| formula | symmetry | system | theory | remark | result |
|---|---|---|---|---|---|
| cubic Zr6NiZn | Pm-3 | - | PET-OMat-S (machine-learned potential) | - | lowest optical phonon frequency at Γ (imaginary shown as negative) 74.60 cm⁻¹ |
| tetragonal SiIn | I-4m2 | - | GGA-PBEsol | - | atomic volume 20.5 Å³ per atom |
| Ca3MnO4 | C2/m | +1% biaxial strain in the (010) plane | PET-OMat-S+D3(BJ) (machine-learned potential) | - | atomic volume 13.2 Å³ per atom |
| tetragonal In2NP | P-4m2 | - | r²SCAN | - | incompressibility 95 GPa |
| zinc-blende AlAs | F-43m | -3% biaxial strain in the (001) plane, other dimensions held | r²SCAN | - | total energy per atom referenced to zero strain 23.98 meV atom⁻¹; mean in-plane normal stress in the tension-positive convention -5.907 GPa |
| TiOsP | P-62m | -2% biaxial strain in the (10-10) plane | GGA-PBEsol | doubtful: the average over energy may be far from the value at the Fermi level itself, and can even change the other way | electronic DOS in a window of about ±0.2 eV centered on the Fermi energy 0.705 states/eV per atom |
| trigonal SnSiGe2 | P3m1 | +2.4% axial strain in the [1-100] direction | GGA-PBE | - | atomic volume 26.2 Å³ per atom |
| wurtzite ZnO | P63mc | +1% axial strain in the [11-20] direction | GGA-PBEsol | - | mean strain normal to the load axis -0.371 % |
| orthorhombic Ga3AlP2As2 | Fmm2 | - | PET-OMat-S (machine-learned potential) | - | ΔH_f -0.41 eV per atom |
| orthorhombic InGa4P5 | Imm2 | - | r²SCAN | doubtful: it includes the strain energy of another functional's geometry | ΔH_f -0.47 eV per atom |
| hexagonal Mg2Pt3O8 | P63mc | - | GGA-PBEsol | - | theoretical E_gap 1.11 eV |
| orthorhombic CoNi3 | Cmmm | - | MS2 | - | theoretical E_gap 0.00 eV |